1. TaRb3Te4 in P-421c: GGA-PBE net magnetic moment μ 0.00 μB/atom
2. Ir4YLa in R-3m: r²SCAN net magnetic moment μ 0.00 μB/atom